Calculated properties

Within HSE06 on r2SCAN geometries, an In atom (neighbours O at 2.07, 2.15, 2.22, 2.22, 2.24 and 2.25 Å; nearest metal Zn at 2.99 Å; 6.53 Å from the defect) at interstitial H (charge 0; as a hydroxyl; nearest metals Ga at 2.4 Å, Zn at 2.6 Å, In at 2.7 Å, Ga at 3.2 Å and Zn at 3.2 Å) in low-density a-InGaZnO₄ model with ρ = 4.75 g·cm⁻³ (remark: a learned potential made the glass; it may ionize in a larger cell) is found to have a net s spin on the atom (in its PAW sphere) of 0.004 electrons, a net p spin on the atom (in its PAW sphere) of 0.000 electrons and a net d spin on the atom (in its PAW sphere) of 0.000 electrons.